Calculated properties

When hexagonal RaMnS3 [P63/mmc] is calculated with r2SCAN, the electron effective mass is 0.79 electron masses.
We ran r2SCAN on trigonal Pd2InS3 [P-3m1] and found that its absorption of a small sphere in water (400 to 700 nm) is 14 μm²/μm³ and its absorption of a small sphere in water (700 to 1350 nm) is 8.7 μm²/μm³.